First-principles data

Hf₂CP (P6₃/mmc) / LAK / E_form -1.2 eV/atom
LiCa₂AsO (P4/mmm) / MACE-MPA-0 (machine-learned potential) / E_form -1.8 eV/atom